Computed values

We ran r2SCAN meta-GGA on Sc2Pd3Cu2 [C2/m] and found that its elastic constant C44 is 71.2 GPa, its elastic constant C55 is 45.7 GPa, its elastic constant C66 is 62.9 GPa, its elastic constant C15 is -20.1 GPa, its elastic constant C25 is -6.0 GPa and its elastic constant C35 is 23.7 GPa.